Calculated properties

At the r²SCAN+rVV10 level, SrHgS2O8 (R-3) shows an effective mass of electrons of 0.88 m₀.
According to rVV10, C4H5BrN2O (P-1) (at a pressure of 3 GPa) has an effective mass of electrons of 2.40 m₀.
According to optB88-vdW, GeO2 (Ama2) has an effective mass of electrons of 0.57 m₀.
According to DFT (PBEsol), TeO3 (R-3c) (-2.4% strain applied along the [0001] axis) has an effective mass of electrons of 0.52 m₀.
At the DFT (PBEsol) level, wurtzite GaP (P63mc) (at a pressure of 2 GPa) (remark: doubtful) shows an effective mass of electrons of 0.18 m₀. Measurements on GaP (F-43m) at ambient pressure find an electron mass of 0.35 m_e (298 K).
At the HSE06+D3(BJ) level, BiSe2 (bismuth selenide) (P-1) (at a pressure of 3 GPa) shows an effective mass of electrons of 0.13 m₀.
At the DFT (PBEsol) level, InAl3As3Sb (Amm2) shows an effective mass of electrons of 0.07 m₀.
According to HSE06 hybrid DFT, intermetallic LiTiPtGa (F-43m) (at the lattice parameters of LiZrPtGa) has an effective mass of electrons of 2.68 m₀.
According to r2SCAN meta-GGA, ordered In0.6Al0.4P0.2Sb0.8 (C2) (-1.5% (001) biaxial strain) has an effective mass of electrons of 0.07 m₀.
According to HSE06 hybrid DFT, Rb2PbSe2 (Ibam) has an effective mass of electrons of 1.14 m₀.
According to SCAN, Li2PbF6 (lithium lead fluoride) (P321) has an effective mass of electrons of 0.96 m₀.
According to DFT (PBEsol), SrCa2MoN4 (strontium calcium molybdenum nitride) (Pmn21) has an effective mass of electrons of 0.95 m₀.
According to HSE06+D3(BJ), C7H13ClN2O5 (P21/c) has an effective mass of electrons of 3.30 m₀.
According to LAK, AuInS2 (gold indium sulfide) (P42/m) has an effective mass of electrons of 1.32 m₀.
At the optB88-vdW level, CdZn4Se5 (I-4m2) (on the lattice of PbZn4Se5) shows an effective mass of electrons of 0.07 m₀.
At the r2SCAN meta-GGA level, Mg2TiGeO6 (C2/m) (remark: doubtful) shows an effective mass of electrons of 1.29 m₀.
According to TPSS, Ba2SiS4 (Ama2) has an effective mass of electrons of 0.94 m₀.
According to HSE06 hybrid DFT, Cs2PbHgCl6 (Fm-3m) (-3.6% uniaxial strain along [111], other dimensions held) (remark: doubtful) has an effective mass of electrons of 0.28 m₀.
At the TASK level, CdZnGeSe4 (I-4) (-4.5% (001) biaxial strain) shows an effective mass of electrons of 0.26 m₀.
According to r²SCAN+D3(BJ), C5FeO5 (C2/c) (at a pressure of 4 GPa) (remark: doubtful) has an effective mass of electrons of 3.47 m₀.
At the r2SCAN meta-GGA level, ZnAl2O4 spinel (+4.5% shear, axes [001] and [110]) shows an effective mass of electrons of 0.37 m₀.
According to mBJ, In2Ti2O7 (indium titanium oxide) (C2/m) (remark: doubtful) has an effective mass of electrons of 1.98 m₀.
According to optB88-vdW, TlNO2 (P3121) (biaxially strained by +2.4% in the (0001) plane, cell otherwise fixed) has an effective mass of electrons of 1.16 m₀.
According to MS0, In3Al3P4As2 (P3m1) (biaxially strained by +3% in the (0001) plane, cell otherwise fixed) has an effective mass of electrons of 0.10 m₀.
According to r2SCAN meta-GGA, ZnAl2SnN4 (P1) has an effective mass of electrons of 0.22 m₀.
According to rev-vdW-DF2, ZnGa2S4 (P-3m1) (at 2 GPa) has an effective mass of electrons of 0.20 m₀.
According to r²SCAN+D3(BJ), As2SO2 (C2) (+3% (001) biaxial strain) has an effective mass of electrons of 0.84 m₀.
According to HSE06 hybrid DFT, Mg3Y2LuN3O3 (C2/m) (on the lattice of Mg3LuSc2N3O3) has an effective mass of electrons of 0.25 m₀.
At the TPSS level, Ge2H6O2S (Cmcm) (uniaxial strain ∥ [010]: -2.25%, transverse dimensions constant) shows an effective mass of electrons of 0.81 m₀.
At the rVV10 level, C6H3Cl2NO2 (P21/m) (at a pressure of 4 GPa) (remark: doubtful: two programs disagree under rVV10) shows an effective mass of electrons of 2.47 m₀.
According to HSE03+SOC, C8H9IN2O3 (P-1) (remark: doubtful) has an effective mass of electrons of 3.45 m₀.
At the r²SCAN+D3(BJ) level, C7H5As (Pc) shows an effective mass of electrons of 1.97 m₀.